DD-r2SCANH with spin-orbit coupling run on monoclinic Pb3O2I2 in C2/m finished: difference between the lowest direct and fundamental band gaps (E_dir − Eg) in DD-r2SCANH = 0.12 eV
DD-r2SCANH with spin-orbit coupling run on ZrGeO4 in I41/a finished: difference between the lowest direct and fundamental band gaps (E_dir − Eg) in DD-r2SCANH = 0.17 eV
DD-r2SCANH with spin-orbit coupling run on orthorhombic thallium magnesium chloride in Pnma finished: difference between the lowest direct and fundamental band gaps (E_dir − Eg) in DD-r2SCANH = 0.00 eV
DD-r2SCANH with spin-orbit coupling run on ilmenite-type CuVO3 in R-3 finished: difference between the lowest direct and fundamental band gaps (E_dir − Eg) in DD-r2SCANH = 0.04 eV
DD-r2SCANH with spin-orbit coupling run on tetragonal BaBr2·2H2O in I4mm finished: difference between the lowest direct and fundamental band gaps (E_dir − Eg) in DD-r2SCANH = 0.00 eV
DD-r2SCANH with spin-orbit coupling run on orthorhombic Li7Sr2CuN4 in Imm2 finished: difference between the lowest direct and fundamental band gaps (E_dir − Eg) in DD-r2SCANH = 0.13 eV
DD-r2SCANH with spin-orbit coupling run on KVO2(TeO3) in Pna21 finished: difference between the lowest direct and fundamental band gaps (E_dir − Eg) in DD-r2SCANH = 0.05 eV
DD-r2SCANH with spin-orbit coupling run on hexagonal KAs4O6Cl in P6/mmm finished: difference between the lowest direct and fundamental band gaps (E_dir − Eg) in DD-r2SCANH = 0.13 eV
DD-r2SCANH run on LiTiO(PO4) in Aem2 finished: difference between the lowest direct and fundamental band gaps (E_dir − Eg) in DD-r2SCANH = 0.44 eV
DD-r2SCANH with spin-orbit coupling run on rhombohedral Ba2YBiO6 in R-3 finished: difference between the lowest direct and fundamental band gaps (E_dir − Eg) in DD-r2SCANH = 0.00 eV
DD-r2SCANH with spin-orbit coupling run on cubic Cs2BeGeO4 in F-43m finished: difference between the lowest direct and fundamental band gaps (E_dir − Eg) in DD-r2SCANH = 0.00 eV
DD-r2SCANH run on rhombohedral calcium hexafluorotitanate in R-3 finished: difference between the lowest direct and fundamental band gaps (E_dir − Eg) in DD-r2SCANH = 0.00 eV
DD-r2SCANH with spin-orbit coupling run on orthorhombic zirconium molybdate in Pmn2_1 finished: difference between the lowest direct and fundamental band gaps (E_dir − Eg) in DD-r2SCANH = 0.15 eV
DD-r2SCANH with spin-orbit coupling run on orthorhombic cesium tungstate in Pnma finished: difference between the lowest direct and fundamental band gaps (E_dir − Eg) in DD-r2SCANH = 0.00 eV
DD-r2SCANH run on monoclinic LiSi2BO6 in C2 finished: difference between the lowest direct and fundamental band gaps (E_dir − Eg) in DD-r2SCANH = 0.36 eV
DD-r2SCANH with spin-orbit coupling run on tetragonal BiOCl in P4/nmm finished: difference between the lowest direct and fundamental band gaps (E_dir − Eg) in DD-r2SCANH = 0.49 eV
DD-r2SCANH with spin-orbit coupling run on monoclinic Tl2CdO2Cl4 in C2/m finished: difference between the lowest direct and fundamental band gaps (E_dir − Eg) in DD-r2SCANH = 0.27 eV
DD-r2SCANH with spin-orbit coupling run on Cs3NbF8 in I-42m finished: difference between the lowest direct and fundamental band gaps (E_dir − Eg) in DD-r2SCANH = 0.01 eV
DD-r2SCANH with spin-orbit coupling run on tetragonal Cs2PdF4 in I4/mmm finished: difference between the lowest direct and fundamental band gaps (E_dir − Eg) in DD-r2SCANH = 0.00 eV
DD-r2SCANH run on diaspore (AlO(OH)) in Pnma finished: difference between the lowest direct and fundamental band gaps (E_dir − Eg) in DD-r2SCANH = 0.00 eV
DD-r2SCANH with spin-orbit coupling run on hexagonal La3WO6Cl3 in P6_3/m finished: difference between the lowest direct and fundamental band gaps (E_dir − Eg) in DD-r2SCANH = 0.01 eV
DD-r2SCANH with spin-orbit coupling run on trigonal cesium aluminum tungstate in P-3m1 finished: difference between the lowest direct and fundamental band gaps (E_dir − Eg) in DD-r2SCANH = 0.00 eV
DD-r2SCANH with spin-orbit coupling run on tetragonal bismuth phosphate in I4_1/a finished: difference between the lowest direct and fundamental band gaps (E_dir − Eg) in DD-r2SCANH = 0.02 eV
DD-r2SCANH run on trigonal Si(HPO3)2 in P-3 finished: difference between the lowest direct and fundamental band gaps (E_dir − Eg) in DD-r2SCANH = 0.19 eV